Simulation summary

We ran DFT-HSE06 on the (011) V2SiO5 surface in Fddd (top layer half a layer of V, then O, from the bulk band edges) and found that its valence band maximum below the vacuum level is 6.4 eV.
We ran r2SCAN+rVV10 on the (001) Cd2Mg2TeSe3 surface in C2 (top layer half a layer of Se, then Mg, from the bulk band edges) and found that its valence band maximum below the vacuum level is 6.4 eV.
We ran r2SCAN+U on the (110) trirutile Fe2LiF6 surface in P4_2nm (top layer 3 F, then Li2Fe4F6, from the bulk band edges) and found that its valence band maximum below the vacuum level is 6.1 eV.
When the (103) surface of La2Mn2O3Se2 in I4/mmm (ending in half a plane of MnO over Se, from the bulk band edges) is calculated with DFT-HSE06, the valence band maximum below the vacuum level is 4.7 eV.
We ran DFT-r2SCAN on the (101) NbNdNaKO5 surface in P4/nmm (top layer half a layer of Na, then half a layer of Na and 2 O, from the bulk band edges) (remark: 4f levels left out) and found that its valence band maximum below the vacuum level is 4.5 eV.
When the (001) Al2MgCaBa2F14 surface in C2/c (top layer F, then F and BaAlF, from the bulk band edges) is calculated with DFT-HSE06, the valence band maximum below the vacuum level is 10.2 eV.
When the (001) WNiLaNaO6 surface in P2_1/m (top layer half a layer of Na2O2, then WO2, from the bulk band edges) is calculated with DFT-HSE06, the valence band maximum below the vacuum level is 6.2 eV.
We ran r2SCAN+U on the (001) CoV2O10P2 surface in P2_1/c (top layer O, then half a layer of P and 2 O, from the bulk band edges) and found that its valence band maximum below the vacuum level is 7.0 eV.
We ran DFT-HSE06 on the (102) FeZnCu4Ge2S8 surface in Amm2 (top layer ZnGeS2, then Cu2S2, from the bulk band edges) and found that its valence band maximum below the vacuum level is 5.8 eV.
When the (001) double perovskite MoNiSr2O6 surface in I4/m (top layer NiMoO4, then Sr2O2, from the bulk band edges) is calculated with DFT-HSE06, the valence band maximum below the vacuum level is 7.0 eV.
We ran DFT-HSE06 on a (100)-oriented surface of chiolite (Al3Na5F14) (top layer half a layer of F, then 2 Na, from the bulk band edges) and found that its valence band maximum below the vacuum level is 8.9 eV.
When the (111) surface of Mg6Bi2PN in Fm-3m (ending in half a plane of P over Bi, from the bulk band edges) is calculated with DFT-r2SCAN, the valence band maximum below the vacuum level is 5.5 eV.
When the (11-20) surface of ternary skutterudite Rh2Ge3Se3 in R-3 (ending in Se over Ge2Se2, from the bulk band edges) is calculated with DFT-r2SCAN, the valence band maximum below the vacuum level is 4.8 eV.
We ran DFT-HSE06 on the (010) RuRb2O4 surface in Pnma (top layer O, then Rb2RuO2, from the bulk band edges) and found that its valence band maximum below the vacuum level is 5.6 eV.
When the (101) AlCd2AgO4 surface in I-42m (top layer half a layer of Ag, then O, from the bulk band edges) is calculated with DFT-HSE06, the valence band maximum below the vacuum level is 6.6 eV.
When the (100) surface of BaAl4O7 in Pmn21 (ending in half a plane of BaO over Al, from the bulk band edges) is calculated with DFT-r2SCAN, the valence band maximum below the vacuum level is 6.0 eV.
When the (10-14) YInB2O6 surface in R-3 (top layer O, then O and YInB2O2, from the bulk band edges) is calculated with DFT-HSE06, the valence band maximum below the vacuum level is 7.9 eV.
We ran r2SCAN+rVV10 on the (100) CuAu-ordered AlInAs2 surface (top layer AlAs, then InAs, from the bulk band edges) and found that its valence band maximum below the vacuum level is 5.3 eV.
When the (103) Bi2O2Se surface in I4/mmm (top layer O, then Bi, from the bulk band edges) is calculated with DFT-HSE06, the valence band maximum below the vacuum level is 5.2 eV. Experimentally, Bi2O2Se (I4/mmm) has an ionisation energy of 5.1 eV (n-type, valence band level).
When the (10-10) Zn7MgO8 surface in P3m1 (top layer MgZnO2, then Zn2O2, from the bulk band edges) is calculated with DFT-r2SCAN, the valence band maximum below the vacuum level is 5.7 eV.
When the (33-1) Mg3TeSe2 surface in Cc (top layer Mg2TeSe2, then Mg, from the bulk band edges) is calculated with r2SCAN+rVV10, the valence band maximum below the vacuum level is 6.2 eV.
When the (110) surface of Rb3MnH5 in I4/mcm (ending in half a plane of Rb2H2 over Rb, from the bulk band edges) is calculated with DFT-r2SCAN, the valence band maximum below the vacuum level is 3.8 eV.
When the (001) CuTe2I surface in P2_1/c (top layer I, then 2 Te, from the bulk band edges) is calculated with r2SCAN+rVV10, the valence band maximum below the vacuum level is 5.3 eV.
We ran DFT-HSE06 on the (001) SrTeO3 surface in P2_1/c (top layer O, then Sr, from the bulk band edges) and found that its valence band maximum below the vacuum level is 5.9 eV.
We ran DFT-r2SCAN on the (101) ScInAs2O8 surface in I-4m2 (top layer In, then 2 O, from the bulk band edges) and found that its valence band maximum below the vacuum level is 7.2 eV.
We ran DFT-HSE06 on the (10-2) ScYTe3 surface in P2_1/m (top layer Te, then Te and Sc, from the bulk band edges) and found that its valence band maximum below the vacuum level is 5.6 eV.
When the (103) ZrHfO4 surface in I4_1md (top layer 2 O, then 2 Hf (out of Hf3Zr), 2 O, 2 O and 2 O, from the bulk band edges) is calculated with DFT-r2SCAN, the valence band maximum below the vacuum level is 8.3 eV.
We ran DFT-r2SCAN on the (11-20) surface of In2(CN2)3 in R-3c (ending in CN4 over 2 C, from the bulk band edges) and found that its valence band maximum below the vacuum level is 7.2 eV.
We ran DFT-HSE06 on the (100) surface of LiScSi2O6 in C2/c (ending in half a plane of O over O, Si, half a plane of O and LiSc, from the bulk band edges) and found that its valence band maximum below the vacuum level is 9.3 eV.
We ran DFT-HSE06 on the (001) surface of Cd2TeSe in P-4m2 (ending in half a plane of Cd over Te, from the bulk band edges) and found that its valence band maximum below the vacuum level is 5.6 eV.
We ran DFT-HSE06 on the (010) Cs2NaCoC6N6 surface in P2_1/c (top layer N, then N, C and C, from the bulk band edges) and found that its valence band maximum below the vacuum level is 9.0 eV.
We ran DFT-HSE06 on the (100) surface of BiSbS3 in Pnma (ending in S over Sb, from the bulk band edges) and found that its valence band maximum below the vacuum level is 6.0 eV.